{"compound": "silicon", "space_group": "Fd-3m", "system": "interstitial Co at the full screw dislocation core, Burgers vector 1/2⟨110⟩, line along ⟨110⟩, core structure: glide set, reconstructed with a double period, one defect per 15.4 Å of line", "method": "r2SCAN", "nearest-neighbor distance of Co at the dislocation core, charge state +1 [Å]": 2.35, "q_Löwdin(Co) at the dislocation core, defect charge q = +1 [e]": 0.76, "Hirshfeld moment on the Co atom at the dislocation core (q = +1) [Bohr magnetons]": 1.60, "separation between the most favourable binding site and the centre of the dislocation core in charge state +1 [Å]": 5.3, "excess Voronoi cell volume in the defect-free core at its preferred segregation site (charge state +1) [%]": -0.7}